First-principles data

We ran r2SCAN+D3(BJ) on S2Se6TaW3 (#6) and found that its cell parameter a is 5.721 Å, its lattice parameter b is 3.303 Å and its lattice parameter c is 12.80 Å.

We ran HSE06 hybrid DFT on AsBiGa2 (#122) and found that its computed E_gap is 0.00 eV.

When the (010) surface of Pb2SnSSe2 (Imm2) (12.0 Å film) is calculated with HSE06 hybrid DFT, the average nearest-neighbor distance is 2.747 Å, the film thickness measured between the outermost atomic centers is 9.335 Å and the shortest interatomic contact is 2.703 Å.

When Cs3RbAg2Bi2 (Pm) is calculated with DFT (PBEsol) (remark: doubtful), the one-third of the trace of the high-frequency dielectric tensor is 7.877 and the directionally averaged long-wavelength refractive index is 2.807.

We ran HSE06 hybrid DFT on V_{Nb}[0] (site 2 of 5) in MoNb11 (#12) (36-atom supercell, Mo-rich conditions) (remark: doubtful: it includes the strain energy of another functional's geometry) and found that its energy of formation is 3.29 eV.

When Br_{Se} in ordered GeSe0.25Te0.75 (#8) (1/4 substitution) is calculated with N12, the computed widest band gap in the vicinity of the Fermi level is 0.432 eV and the computed energy gap between occupied and unoccupied states is 0.000 eV.

When C15Nb13Sc2Ta15 (#8) (small pair separation) is calculated with r2SCAN meta-GGA, the shortest Sc–Sc distance is 3.151 Å.

When AuBr4Cl2CuRb2 (#139) is calculated with DFT (PBEsol), the volume is 29.0 Å³ per atom.

We ran r2SCAN+D3(BJ) on a neutral Zn-on-Mg antisite (site 3 of 3) in Mg5ZnO6 (P4/mmm) (48-atom cell, from the pure elements) and found that its energy of formation is 2.97 eV.

We ran PET-OMat-S (machine-learned potential) on In3S2Se2(010) surface (#12) (3.9 Å thin film) and found that its surface energy σ is 0.20 J/m².

When AsNdORu (#129) is calculated with mBEEF, the net magnetization is 0.76 Bohr magnetons per atom.

When GaInTe(11-20) surface (#156) (8.3 Å thin film) is calculated with r2SCAN meta-GGA, the vacuum work function is 3.91 eV.

When HfMg3Sc4(110) surface (#123) (11.4 Å thin film) is calculated with HSE06 hybrid DFT, the electronic density of states near the Fermi level (within about 0.2 eV) is 0.840 states/eV per atom.

When CLa3Sb (#194) is calculated with rev-vdW-DF2 (remark: doubtful: it includes the strain energy of another functional's geometry), the enthalpy of formation is -0.67 eV per atom.

We ran DFT (PBEsol) on In_{Ga} (site 2 of 2) in CuGa2Rh4Zn (#123) (1/8 substitution) and found that its substitutional energy is 0.94 eV.

We ran DFT (PBEsol) on HfN6NbTi4 (#6) and found that its electronic density of states near the Fermi level (within about 0.4 eV) is 0.395 states/eV per atom.

When V_{Ba}[0] in Au4Ba2In3Sb (#115) (periodic cell with 30 atoms) is calculated with HSE06 hybrid DFT, the electronic density of states near the Fermi level (within about 0.4 eV) is 0.403 states/eV per atom.

When Al3Ir (#194) is calculated with PET-OMat-S (machine-learned potential), the volume is 15.6 Å³ per atom.

When an atomically thin sheet of Nb2PtSe6 (#12) (thickness 1 layer) is calculated with rVV10, the cleavage energy is 0.46 J/m².

We ran DFT (PBEsol) on the (110) surface of Hf4CoAg (P4/mmm) (6.7 Å film) and found that its electronic density of states near the Fermi level (within about 0.2 eV) is 1.167 states/eV per atom and its largest on-site spin moment is 0.000 Bohr magnetons.

When Hf2Pt3S7Se3 (#8) is calculated with PET-OMat-S+D3(BJ) (machine-learned potential), the lowest ω_opt(Γ) (< 0 if imaginary) is 32.82 cm⁻¹.

When HfIn2Pd4Zr (#187) is calculated with r2SCAN+D3(BJ)+SOC (remark: doubtful: it includes the strain energy of another functional's geometry), the enthalpy of formation is -0.68 eV per atom.

When CoGe2Ti2(100) surface (#127) (6.1 Å thin film) is calculated with DFT-LDA, the vacuum work function is 4.06 eV.

We ran r2SCAN meta-GGA on In3Pd7 (#12) and found that its enthalpy of formation is -0.54 eV per atom.

We ran vdW-DF-cx on Hg_{Al} in Al2BaGe2La (#164) (1/8 substitution) and found that its electronic density of states near the Fermi level (within about 0.4 eV) is 0.451 states/eV per atom.

We ran PET-OMat-S (machine-learned potential) on V_{Sr}[0] in ordered Sr0.5Ca0.5Ag (#51) (32-atom supercell, referenced to the pure elements) and found that its energy of formation is 1.80 eV.

When As4Ca3Zn2 (#12) is calculated with DFT (PBEsol), the enthalpy of formation is -0.85 eV per atom.

We ran WC on a (110)-oriented film of YZn2Zr (film thickness ~7 Å, plane indexed on the ordered lattice, La replacing the outermost Y atoms) and found that its vacuum work function is 2.34 eV.

We ran r2SCAN meta-GGA on Na_{Cd} in wurtzite-stannite CdCu2Se4Si (1/4 substitution) and found that its computed widest band gap in the vicinity of the Fermi level is 1.033 eV and its computed energy gap between occupied and unoccupied states is 0.000 eV.

When F6Li2Pb(11-20) surface (#162) (10.1 Å thin film) is calculated with DFT-LDA, the CBM depth below vacuum is 7.39 eV.

When Sn_{As} in a sheet of AsMnS4 (1/6 substitution) is calculated with BEEF-vdW, the electronic density of states near the Fermi level (within about 0.4 eV) is 0.235 states/eV per atom, the DOS spin polarization near EF is -33.06 %, the net magnetic moment of the simulation cell (spin only) is 13.43 Bohr magnetons and the largest on-site spin moment is 2.626 Bohr magnetons.

We ran N12 on Au3Sb2 (#72) and found that its electronic density of states near the Fermi level (within about 0.4 eV) is 0.417 states/eV per atom.